Calculated properties

crystal	space group	system	method	lowest ω_opt(Γ) (< 0 if imaginary) [1/cm]
BaPd2P2	P4/mmm	at 1 GPa	DFT-PBE	83.41
In2AlAsSb2	P3m1	+3% biaxial strain in (0001), no Poisson relaxation	DFT (LDA)	37.87